We ran r2SCAN+rVV10 with HSE06 band edges on a nitrogen-on-selenium substitution in Ba2SiSe4 (P21/m, No. 11) (defect at 4f (0.01, 0.51, 0.28), synthesis conditions under which it forms most readily) (remark: further charges may be stable) and found that its formation energy with Fermi level in mid gap is 2.46 eV.